Computed values

formula  symmetry  system  method  remark  result
BaSr3Au4Sn4  C2/m, monoclinic  -  WC  -  density of states N(E) averaged over approximately E_F ± 0.4 eV 0.578 states/eV per atom
IrAuF6  R-3, rhombohedral  -  BLYP  -  ΔH_f -1.3 eV/atom
Mn2Fe3Pt5  P4/mmm, tetragonal  using the Mn2Fe3Ni5 cell parameters  r2SCAN meta-GGA  doubtful: it relaxed to a cell whose proportions differ from the given one's by over 8%  bulk modulus B 488 GPa
Sn2HgZnS4  R3m  -  r2SCAN meta-GGA  -  calculated direct gap E_g,dir 0.890 eV
Pb3Hg2Te5  R-3m, rhombohedral  -  TASK  -  density of states N(E) averaged over approximately E_F ± 0.2 eV 0.178 states/eV per atom
YCu2BiO2Se2  Cmm2, orthorhombic  pressurized to 15 GPa  GGA-PBEsol  -  mean atomic volume 14 A^3/atom
ZrTi2SnSe8  P2, monoclinic  -  DFT-LDA  -  density of states N(E) averaged over approximately E_F ± 0.4 eV 0.315 states/eV per atom
Sc4SnAsTe2  P2/m, monoclinic  -  MACE-MPA-0 (machine-learned potential)  -  mean atomic volume 24 A^3/atom
Tl2Al2Se3S  Pm  -  TPSSh  -  calculated direct gap E_g,dir 3.161 eV; median optical transition energy 5.703 eV
CaTe2O5  C2/c, monoclinic  -  GGA-PBEsol  -  theoretical density 4.784 g/cm^3; average nearest-neighbor distance 1.947 Å; lattice parameter along the a axis 8.556 Å; b-axis length 11.48 Å; c 5.686 Å; interaxial angle β in the conventional cell 111.1 °
TaNbN2  P-3m1  -0.75% biaxial strain in the (11-20) plane  r2SCAN meta-GGA  -  ε_⊥ (normal to the (11-20) plane) 0.699 %
InAsS4  I-4, tetragonal  -  PET-OMat-S (machine-learned potential)  -  polycrystalline shear modulus in the Voigt-Reuss-Hill approximation 6.50 GPa; E_VRH 16.67 GPa; C11 22.94 GPa; C12 1.38 GPa; C13 12.71 GPa; C33 21.12 GPa
Cu2AgSb  P4/mmm, tetragonal  -  MS0  -  density of states N(E) averaged over approximately E_F ± 0.2 eV 0.287 states/eV per atom
W3VTe8  P-6m2, hexagonal  -  DFT-LDA  -  highest spin magnetic moment among all atomic sites 0.708 Bohr magnetons
PbAl2ZrO6  P4/mmm, tetragonal  -  MACE-MPA-0 (machine-learned potential)  without LO-TO splitting  highest-frequency Γ mode without LO–TO splitting 825 cm-1
Li2HgSnS2Te2  Fmm2, orthorhombic  -  PBEsol+D3(BJ)  doubtful: the gap is so narrow that the bands may be inverted  CBM effective mass 0.20 mₑ